{"formula": "AlGaAs (Al content 12.5%)/Al0.8125Ga0.1875As0.1875P0.8125 interface, strained to GaAs (001)", "xc": "HSE06 with spin–orbit coupling", "CBM of the second layer relative to the first layer [eV]": -0.223, "VBM of the first layer relative to the second layer [eV]": 0.647, "calculated energy gap of the first layer [eV]": 1.44, "calculated energy gap of the second layer [eV]": 1.86}
{"formula": "GaN/AlGaN (Al content 12.5%) interface, strained to GaN (0001)", "xc": "HSE06 with spin–orbit coupling", "CBM of the second layer relative to the first layer [eV]": 0.155, "calculated energy gap of the first layer [eV]": 3.22, "calculated energy gap of the second layer [eV]": 3.47}
{"formula": "SiGe (Ge content 78.125%)/SiGe (Ge content 25%) interface, strained to Si0.21875Ge0.78125 (001)", "xc": "HSE06 with spin–orbit coupling", "CBM of the second layer relative to the first layer [eV]": -0.540, "VBM of the first layer relative to the second layer [eV]": 0.292, "calculated energy gap of the first layer [eV]": 0.933, "calculated energy gap of the second layer [eV]": 0.685}
{"formula": "Na0.5Ag0.5NbO3/BaTiO3 on K0.5Ag0.5NbO3(001)", "xc": "a dielectric-dependent hybrid with spin–orbit coupling", "remark": "this method failed a lab check: barrier for electrons", "CBM of the second layer relative to the first layer [eV]": 0.304}
{"formula": "CdTe/ZnCdTe (Zn content 37.5%) interface, strained to CdTe (001)", "xc": "HSE06 with spin–orbit coupling", "CBM of the second layer relative to the first layer [eV]": 0.116, "VBM of the first layer relative to the second layer [eV]": -0.0800, "calculated energy gap of the first layer [eV]": 1.27, "calculated energy gap of the second layer [eV]": 1.30}
{"formula": "InGaAs (In content 56.25%)/In0.75Al0.125Ga0.125As interface, strained to InAs (001)", "xc": "HSE06 with spin–orbit coupling", "CBM of the second layer relative to the first layer [eV]": 0.0799, "VBM of the first layer relative to the second layer [eV]": 0.151, "calculated energy gap of the first layer [eV]": 0.208, "calculated energy gap of the second layer [eV]": 0.439}
{"formula": "In0.1875Al0.8125As0.3125P0.6875/Ge on Ge(110)", "xc": "HSE06 with spin–orbit coupling", "remark": "this method failed a lab check: barrier for electrons", "CBM of the second layer relative to the first layer [eV]": 0.0142}
{"formula": "GaN/InGaN (In content 12.5%) interface, strained to Al0.1875Ga0.8125N (0001)", "xc": "HSE06 with spin–orbit coupling", "CBM of the second layer relative to the first layer [eV]": -0.362, "calculated energy gap of the first layer [eV]": 3.25, "calculated energy gap of the second layer [eV]": 2.73}
{"formula": "InAlAs (In content 81.25%)/AlAsSb (Sb content 93.75%) interface, strained to InAs (001)", "xc": "HSE06 with spin–orbit coupling", "CBM of the second layer relative to the first layer [eV]": 1.13, "VBM of the first layer relative to the second layer [eV]": -0.254, "calculated energy gap of the first layer [eV]": 0.589, "calculated energy gap of the second layer [eV]": 1.46}
{"formula": "Ge/Si0.71875Ge0.1875Sn0.09375 interface, strained to Ge (110)", "xc": "HSE06 with spin–orbit coupling", "CBM of the second layer relative to the first layer [eV]": -0.244, "VBM of the first layer relative to the second layer [eV]": 0.352, "calculated energy gap of the first layer [eV]": 0.716, "calculated energy gap of the second layer [eV]": 0.824}
{"formula": "In0.1875Al0.375Ga0.4375As/GaAsSb (Sb content 18.75%) interface, strained to GaAs (001)", "xc": "HSE06 with spin–orbit coupling", "CBM of the second layer relative to the first layer [eV]": -0.166, "VBM of the first layer relative to the second layer [eV]": -0.445, "calculated energy gap of the first layer [eV]": 1.60, "calculated energy gap of the second layer [eV]": 0.989}
{"formula": "InAlAs (In content 81.25%)/InAs interface, strained to In0.8125Al0.1875As (001)", "xc": "HSE06 with spin–orbit coupling", "CBM of the second layer relative to the first layer [eV]": -0.253, "VBM of the first layer relative to the second layer [eV]": -0.152, "calculated energy gap of the first layer [eV]": 0.717, "calculated energy gap of the second layer [eV]": 0.313}
{"formula": "GaSb/In0.4375Al0.1875Ga0.375As0.4375Sb0.5625 on GaSb(001)", "xc": "HSE06 with spin–orbit coupling", "CBM of the second layer relative to the first layer [eV]": -0.299, "VBM of the first layer relative to the second layer [eV]": 0.299, "calculated energy gap of the first layer [eV]": 0.589, "calculated energy gap of the second layer [eV]": 0.589}
{"formula": "SiGe (Ge content 12.5%)/Si0.71875Ge0.15625Sn0.125 interface, strained to Si0.21875Ge0.78125 (110)", "xc": "HSE06 with spin–orbit coupling", "CBM of the second layer relative to the first layer [eV]": 0.0902, "VBM of the first layer relative to the second layer [eV]": -0.168, "calculated energy gap of the first layer [eV]": 0.893, "calculated energy gap of the second layer [eV]": 0.815}
{"formula": "AlAs0.5Sb0.5/GaAs0.5Sb0.5 on InP(001)", "xc": "HSE06 with spin–orbit coupling", "CBM of the second layer relative to the first layer [eV]": -0.377, "VBM of the first layer relative to the second layer [eV]": -0.448, "calculated energy gap of the first layer [eV]": 1.57, "calculated energy gap of the second layer [eV]": 0.741}
{"formula": "GaSb/In0.375Ga0.625As0.25Sb0.75 on GaSb(001)", "xc": "HSE06 with spin–orbit coupling", "CBM of the second layer relative to the first layer [eV]": -0.354, "VBM of the first layer relative to the second layer [eV]": 0.0441, "calculated energy gap of the first layer [eV]": 0.589, "calculated energy gap of the second layer [eV]": 0.279}